Simulation summary

YAgCuGa in F-43m
functional: DFT (PBEsol)
density ρ: 7.800 g/cm³
mean NN distance: 2.836 Å
length of lattice vector a: 6.550 Å
average distance from the Ga site to its 8 nearest neighbors: 2.836 Å